[DD-RSH-CAM] Ba₂SiS₄ (barium thiosilicate) [Ama2, orthorhombic]: computed lowest direct band-gap energy E_dir = 5.138 eV
[r2SCAN-L] ScTiN [P3m1]: average DOS within approximately ±0.2 eV of the Fermi level = 0.792 states/eV per atom, mean carrier speed at the Fermi energy = 2.299 10⁵ m/s
[HSE06] In₃Ga₂P₄As [Imm2, orthorhombic], -1.5% biaxial strain in (001), no Poisson relaxation (remark: without LO-TO splitting): highest-frequency Γ mode without LO–TO splitting = 369 cm-1
[MACE-MPA-0 (machine-learned potential)] SrScAs [P4/nmm]: G_Hill = 17.10 GPa, VRH Young's modulus = 41.40 GPa, C11 = 71.77 GPa, C12 = 21.47 GPa, C13 = 13.14 GPa, C33 = 20.05 GPa
[PBEsol] Y₂NS [P6₃/mmc, hexagonal]: compression modulus = 129 GPa
[PBEsol] MoTiCN [R3m], at 7.5 GPa: average DOS within approximately ±0.2 eV of the Fermi level = 0.382 states/eV per atom, mean carrier speed at the Fermi energy = 5.445 10⁵ m/s
[OFR2] Mg2Si2PSbAs2 [C2]: ΔE_f = -0.29 eV/atom
[r2SCAN+D3(BJ)] SrCaTi2O6 [Imm2]: computed band gap E_g = 2.60 eV